Formula, Space group, System, Functional, Remark, Result
Ag3In2Mn, "P-3m1, no. 164", -, DFT-r2SCAN, -, "max. atomic moment 4.15 μB; magnetization 0.00 T; absolute spin polarisation at the Fermi level 0.00 %; lowest energy among non-FM spin configurations, referenced to FM -7 meV per magnetic atom"
AlCs2In2RbSe6, "I4/mcm, no. 140", (110) facet, r²SCAN+rVV10, -, E_ads of H2O (this calculation's functional) -0.90 eV
ordered Li2Hg0.5Cd0.5SnS4, "P-42m, no. 111", -, DFT-HSE06, -, theoretical band-gap energy 2.7 eV
BaF6Ni, "R-3m, no. 166", -, r²SCAN+U, -, ΔE_f -2.7 eV/atom
Ca4H8N2, "C2/m, no. 12", -, DFT-r2SCAN, -, electronic contribution to the dielectric constant from r2SCAN 3.80
I7In2Na2RbTl2, "I4/mmm, no. 139", -, DFT-r2SCAN, -, net spin moment 0.0 μ_B/atom
Be2MgN2, "P63/mmc, no. 194", (10-10) facet, DFT-r2SCAN, may be polar, γ_surf 2.9 J/m2
ordered AuIn0.5Al1.5, "R-3m, no. 166", -, DFT-r2SCAN, -, net spin moment 0.0 μ_B/atom
Sr2TeBr2, P-3m1, -, DFT-HSE06, -, theoretical min. direct gap 4.09 eV
MoO3, P63/m, "(10-10) surface, on: anion", DFT-r2SCAN, -, H adsorption energy at an anion site -0.48 eV
C3MoZr2, "C2/m, no. 12", (131) facet, DFT-r2SCAN, -, WF 3.4 eV
GaTaTe2, "P-6m2, no. 187", -, DFT-r2SCAN, -, net spin moment 0.0 μ_B/atom